Simulation summary

According to hybrid DFT (HSE06), BaCrO6Te [C2] has a calculated E_g (direct) of 2.89 eV and a calculated E_g (with SOC) of 2.89 eV.